First-principles data

| Compound | Symmetry | System | Theory | Remark | Result | experiment |
|---|---|---|---|---|---|---|
| tantalum disulphide | R-3m | indium substitutional on tantalum, 14.3% In | optB88-vdW | doubtful: the cells may differ in a second way, such as a distortion that only some of them made, so their differences needn't come from the stated change | density of states within about 0.4 eV of the Fermi level 0.350 states/eV per atom | - |
| MnCo2Al | Fm-3m | Cu substituting for Co, 25% Cu | HSE06 | - | density of states within about 0.4 eV of the Fermi level 0.375 states/eV per atom; spin polarisation near the Fermi level -27.21 %; net spin moment of the cell 11.5 μB; largest spin moment on one atom 3.845 μB | - |
| Ba3Cu6Si2Ge | C2/m | - | PBEsol | - | density of states within about 0.4 eV of the Fermi level 0.439 states/eV per atom; highest zone-centre vibration of the computed cell 340.5 cm⁻¹; energy of mixing from BaCu2Si and BaCu2Ge in the R-3m structure 0.696 meV/atom | - |
| Sn7Ge2Si7 | P2 | neutral vacant tin site (site 1 of 5), 32-atom cell | r2SCAN+rVV10 | doubtful: a label or description may not fit the structure that was computed | density of states within about 0.4 eV of the Fermi level 0.167 states/eV per atom | - |
| Fe13Si2 | P-1 | - | r2SCAN | - | density of states within about 0.4 eV of the Fermi level 0.560 states/eV per atom; spin polarisation near the Fermi level -31.45 %; largest spin moment on one atom 2.720 μB | - |
| Sr2Au3Zn4Al | C222 | - | PBEsol | - | density of states within about 0.4 eV of the Fermi level 0.439 states/eV per atom | - |
| Pd5Al3 | Pbam | Cd substituting for Pd (next to 6 Al and 7 Pd), 1 in 20 | r2SCAN+SOC | - | density of states within about 0.4 eV of the Fermi level 0.334 states/eV per atom | - |
| Fe5Al6 | Immm | - | mBEEF | - | density of states within about 0.4 eV of the Fermi level 0.578 states/eV per atom; spin polarisation near the Fermi level -29.24 %; largest spin moment on one atom 2.068 μB | - |
| Sr2RhZn | R3m | - | r2SCAN+SOC | - | density of states within about 0.4 eV of the Fermi level 0.584 states/eV per atom | - |
| Ta2CoAl3 | R-3m | neutral vacant cobalt site, 24-atom cell | N12 | - | density of states within about 0.4 eV of the Fermi level 0.787 states/eV per atom | - |
| La3CoBi | R-3m | indium substitutional on bismuth, 1 in 7 | r2SCAN+SOC | - | density of states within about 0.4 eV of the Fermi level 0.843 states/eV per atom | - |
| TiNbGaAl | Pmmm | - | r2SCAN | - | density of states within about 0.4 eV of the Fermi level 0.518 states/eV per atom | - |
| TiW | R3 | niobium substitutional on titanium (12-fold site), 1 in 16 | PBEsol | - | density of states within about 0.4 eV of the Fermi level 1.081 states/eV per atom | - |
| Co2AlGa3 | Pn-3m | - | HSE06 | - | density of states within about 0.4 eV of the Fermi level 0.434 states/eV per atom | - |
| Ti2AlC | R3m | - | r2SCAN | - | density of states within about 0.4 eV of the Fermi level 0.396 states/eV per atom | - |
| NbMo2Se2Te4 | P3m1 | antimony substitutional on tellurium (site 3 of 4), 1 in 16 | HISS | doubtful: the cells may differ in a second way, such as a distortion that only some of them made, so their differences needn't come from the stated change | density of states within about 0.4 eV of the Fermi level 0.350 states/eV per atom | - |
| Y2AgSn | P4/mmm | Pt substituting for Ag, 25% Pt | r2SCAN+SOC | - | density of states within about 0.4 eV of the Fermi level 0.624 states/eV per atom | - |
| Ti4SnSiN2 | P-6m2 | carbon substitutional on nitrogen, 1 in 8 | vdW-DF3-opt1 | - | density of states within about 0.4 eV of the Fermi level 0.564 states/eV per atom | - |
| Ag2Cu7 | C2/m | neutral vacant copper site (next to 4 Ag and 7 Cu), 27-atom cell | r2SCAN | - | density of states within about 0.4 eV of the Fermi level 0.289 states/eV per atom | - |
| Sr8PtBi5 | I-4 | neutral platinum on the bismuth site (site 1 of 2), 28-atom cell | PBEsol | - | density of states within about 0.4 eV of the Fermi level 0.469 states/eV per atom | - |
| Hf4PdGa | P4/mcc | gold substitutional on palladium, 1 in 4 | HSE06 | - | density of states within about 0.4 eV of the Fermi level 0.790 states/eV per atom | - |
| NbWMo2Se8 | Imm2 | neutral tungsten on the selenium site (site 2 of 4), 24-atom cell | HSE06 | - | density of states within about 0.4 eV of the Fermi level 0.338 states/eV per atom | - |
| RuPt14Pd | P4/mmm | - | r2SCAN+SOC | - | density of states within about 0.4 eV of the Fermi level 1.342 states/eV per atom | - |
| WPd2Ag | P4/mmm | gold substitutional on silver, 25% Au | HSE06 | - | density of states within about 0.4 eV of the Fermi level 0.437 states/eV per atom | - |
| Cd2Sn2Bi3Sb | C2 | - | PBEsol | - | density of states within about 0.4 eV of the Fermi level 0.141 states/eV per atom; energy of mixing from CdSnBi2 and CdSnSb2 in the I-42d structure -0.484 meV/atom | - |
| HfZr2TaN4 | P3m1 | neutral vacant hafnium site, 32-atom cell | rev-vdW-DF2 | - | density of states within about 0.4 eV of the Fermi level 0.252 states/eV per atom | - |
| Fe4Pt3Ni7 | P4/mmm | Mn substituting for Ni (site 1 of 4), 14.3% Mn | v2-sregTM | - | density of states within about 0.4 eV of the Fermi level 0.962 states/eV per atom; spin polarisation near the Fermi level -35.98 %; net spin moment of the cell 18.77 μB; largest spin moment on one atom 3.043 μB | - |
| SnSi6C | P3m1 | - | WC | doubtful: the k-mesh, or the interpolation on it, may be too coarse | density of states within about 0.4 eV of the Fermi level 0.157 states/eV per atom | - |
| SnSi7C2Ge6 | Imm2 | - | HSE06 | - | density of states within about 0.4 eV of the Fermi level 0.119 states/eV per atom | - |
| Ca3Ni4Si4 | I-43m | neutral nickel on the silicon site, 33-atom cell | HSE06 | doubtful: the average over energy may be far from the value at the Fermi level itself, and can even change the other way | density of states within about 0.4 eV of the Fermi level 0.431 states/eV per atom | - |
| hexagonal Mn3Ge | P63/mmc | - | LDA | - | density of states within about 0.4 eV of the Fermi level 1.551 states/eV per atom; spin polarisation near the Fermi level 1.38 %; largest spin moment on one atom 1.851 μB | ordered moment 2.4 μB (D0_19, for Mn, 77 K, composition Mn3.4Ge) |
| Mg3YZn3 | P63/m | - | HSE06 | - | density of states within about 0.4 eV of the Fermi level 0.316 states/eV per atom | - |